amorphous Ga-Zn oxide (Ga:Zn = 5:1), O atom (bonded to 3 Ga; 3.07 Å from the defect) at an O vacancy holding one H (charge -1; as H on metal; the missing O was bonded to 2 Ga and 2 Zn; nearest metals Ga at 1.4 Å, Ga at 1.7 Å, Ga at 2.1 Å, Ga at 3.0 Å and Ga at 3.6 Å)
functional: r2SCAN meta-GGA
remark: not checked against measurements; a learned potential made the glass; metals trap two of the electrons, and in HSE06 such forms are almost never as stable as charge +1; without the cell's charged background, about 0.2 eV higher per unit of positive charge; with the core hole its sign may differ
initial-state O 1s binding-energy shift (relative to its element's mean in the defect-free film): -0.35 eV
initial-state O 1s binding-energy shift (relative to the same atom without the defect): -0.11 eV

bare (0001) surface of α-Al₂O₃, Cl atom (bonded to Si; one of 3 alike) of intact adsorbed SiCl4, adsorbate coverage of 0.73 per nm²
functional: r2SCAN+rVV10
remark: at best metastable, as a reacted form is lower
bond length Cl-Si: 2.00 Å
height above the adsorbate-free surface's top heavy atom: 2.9 Å

Mo (molybdenum) (No. 229), P hopping between interstitial positions
functional: r2SCAN meta-GGA
remark: not checked against measurements; the barrier differs much at the rougher settings that chose the path
migration barrier for diffusion in three dimensions (without zero-point energy): 0.34 eV
migration barrier for diffusion in three dimensions (with zero-point energy): 0.31 eV

near-interface N vacancy in Al₂O₃/GaN(0001), 0.9 Å into the GaN from interface 2, the N face, (000-1), of GaN against Al2O3, total charge +2, reaction: H in the N vacancy → the vacancy + H on a nearby anion
functional: r2SCAN meta-GGA
remark: one path at one site in one model; the products have a lower arrangement; only H's modes are counted; not checked against measurements
zero-point correction to the forward barrier (with hydrogen): -0.016 eV
zero-point correction to the forward barrier (with deuterium): -0.011 eV
zero-point correction to the reverse barrier (with hydrogen): -0.160 eV
zero-point correction to the reverse barrier (with deuterium): -0.113 eV
zero-point correction to the reaction energy (with hydrogen): 0.145 eV
zero-point correction to the reaction energy (with deuterium): 0.102 eV

polar orthorhombic (Pca21) ZrO2 with Sc on 6.25% of the cation sites and compensating vacancies on 1.56% of the O sites, (111) film at -3% biaxial strain, one quasi-random Zr30Sc2O63 cell, uniform polarization reversal through the tetragonal structure
functional: r2SCAN+rVV10
mean travel of the anions relative to the cations: 0.554 Å
effective charge of an anion over its travel: -1.98 e

Al(CH₂CHCH₂)(CH₃)* dissociation into Al(CH₃)* and CH₂CHCH₂* on the Al/Rh-terminated RhAl(110) surface
functional: harmonic transition-state theory on optB88-vdW//rev-vdW-DF2
remark: the same calculation in rev-vdW-DF2 missed its lab check on barriers
log10 of the forward rate constant in s⁻¹ (200 °C): 11.3
log10 of the forward rate constant in s⁻¹ (300 °C): 11.5
log10 of the forward rate constant in s⁻¹ (400 °C): 11.7
log10 of the backward rate constant in s⁻¹ (300 °C, per site at unit coverages): 6.9

reaction 2 Ru(EtCp)2(g) + 3 SiH2Cl2(g) → Ru2Si3(s) + 4 cyclo[C(CHCH3)CHCHCHCH](g) + 2 H2(g) + 6 HCl(g)
functional: RPBE//rev-vdW-DF2
remark: this method missed its lab check, putting depositions too far uphill
electronic reaction energy: 5.43 eV
reaction free energy with each gas at 1 bar (200 °C): -0.16 eV
reaction free energy with each gas at 1 bar (300 °C): -1.17 eV
reaction free energy with each gas at 1 bar (400 °C): -2.20 eV

CCHC(C)CHC* → CCHCCHC* + C* on Ru(101̄1)
functional: r2SCAN+rVV10//rev-vdW-DF2
remark: the same calculation in rev-vdW-DF2 missed its lab check
activation barrier from the adsorbed reactant: 1.77 eV